First-principles data

trigonal C2 Mo1 Si1 (P3m1, no. 156), neutral Si monovacancy (site 1 of 2), 32 atoms per supercell by DFT-PBE -> density of states within about 0.4 eV of the Fermi level 0.425 states/eV per atom
tetragonal Al1 As3 In2 (I-4m2, no. 119), (100) surface plane, 8.5 Å thick by HSE06@PBE -> ionization potential 5.35 eV
orthorhombic ordered AlAs0.5P0.5 (Pmc21, no. 26), (010) surface plane, 6.8 Å thick by PBE+D3(BJ) (remark: doubtful: it includes the strain energy of another functional's geometry) -> surface energy 0.90 J/m2
rhombohedral Ga3 O6 Y1 (R3, no. 146) by DFT-PBE -> theoretical band gap 2.66 eV
B1 BaS, (110) surface plane, 13.7 Å thick by DFT-PBE -> electron affinity 1.94 eV [experimental value: BaS (cubic, Fm-3m): electron affinity 0.84 eV (800 K)]
orthorhombic ordered Li3Sb0.5As0.5 (Amm2, no. 38) by MACE-MPA-0 (machine-learned potential) -> shear modulus (Hill average) 27.91 GPa, Young's modulus (Hill average) 65.70 GPa, highest zone-centre vibration of the computed cell 437.3 cm⁻¹, energy of mixing from Li3Sb and Li3As in the P63/mmc structure 11.70 meV/atom
LiNbO3-type LiTaO3 by DFT-PBEsol -> theoretical widest gap near the Fermi level 3.723 eV, theoretical gap between filled and empty levels 3.723 eV [experimental value: band gap 4.8 eV]
zinc-blende GeC (F-43m), P substituting for C, 12.5% P by DFT (r2SCAN) -> lattice constant a 4.685 Å, mean distance from the doped site to its 4 nearest neighbours 2.252 Å, change in volume per atom 7.641 %
KNa3Cu4Mo4N8 (I-4m2) by DFT-PBE -> volume 15.5 Å³/atom
TiSnSSe3 (Cm), sheet, 3 layers by optB86b-vdW -> density of states within about 0.2 eV of the Fermi level 0.229 states/eV per atom
trigonal Pt2 Se6 Ti1 (P-3m1, no. 164), neutral Ti monovacancy, 36 atoms per supercell by PBE+D3(BJ) (remark: doubtful: the average over energy may be far from the value at the Fermi level itself, and can even change the other way) -> density of states within about 0.4 eV of the Fermi level 0.299 states/eV per atom
hexagonal Hf1 Sc1 Si1 (P63/mmc, no. 194), (10-10) surface plane, 16.1 Å thick by DFT-PBEsol -> density of states within about 0.2 eV of the Fermi level 1.006 states/eV per atom
C15 SrAl2, Ba at the Sr position, 6.25% Ba doping by DFT-PBEsol -> density of states within about 0.4 eV of the Fermi level 0.505 states/eV per atom
tetragonal C3 Ta1 Zr2 (I4/mmm, no. 139), (001) surface plane, 13.8 Å thick by DFT-PBEsol -> density of states within about 0.2 eV of the Fermi level 0.192 states/eV per atom
rhombohedral ordered K0.5Na0.5SbO3 (R3, no. 146), neutral interstitial K, 30-atom supercell, referenced to the pure elements by RPBE (remark: doubtful: it includes the strain energy of another functional's geometry) -> formation energy 0.44 eV
Zr2Zn (I4/mmm), (100) surface, 4.9 Å film by DFT (r2SCAN) -> work function 3.44 eV